Formula	System	Theory	Remark	Result
Li_Ru in a-Ru37Ta37N26	site average	PBEsol on r²SCAN geometries	not checked against measurements; a learned potential made the glass; only 1 site gave a value; sites were chosen for an easy hop of the host's atom	solute–vacancy binding energy for an adjacent Ru vacancy (positive = attraction) 0.19 eV
Bi on Ru's site in amorphous Ru50Ta50	mean over sites	RPBE on r²SCAN geometries	not checked against measurements; a learned potential made the glass; some hops differ from the host atom's; only 1 site gave a value; sites were chosen for an easy hop of the host's atom	solute–vacancy binding energy for an adjacent Ru vacancy (positive = attraction) 0.41 eV
Ti_Ru in a-Ru50Ti50	site average	RPBE on r²SCAN geometries	not checked against measurements; a learned potential made the glass; only 2 sites gave a value; sites were chosen for an easy hop of the host's atom	solute–vacancy binding energy for an adjacent Ru vacancy (positive = attraction) -0.42 eV; Em into a neighbouring V_Ru 0.48 eV